Simulation summary

RPBE//r2SCAN+rVV10 predicts that the etch step (*O)3SiF + CH3F(g) → (*O)2SiF2 + *OCH3 (CH3F breaking the Si-O back bond) on α-cristobalite SiO2(101) with 4.9 F per nm² (1.63 nm² cell) (remark: not checked against measurements) has a reactant adsorption energy (negative if bound) of 0.10 eV and a ΔE (separated reactants → product) of 0.98 eV.

ωB97M-V//r2SCAN+rVV10 gives the reaction GeH2(g) + H* → GeH3* (insertion in a surface bond) at a surface Si atom on H-terminated Si(110) (periodic surface cell, 1.25 nm²) (remark: not checked against measurements) an adsorption energy before reaction (negative if bound) of -0.67 eV and a reaction energy ΔE, separated reactants → product of -1.94 eV.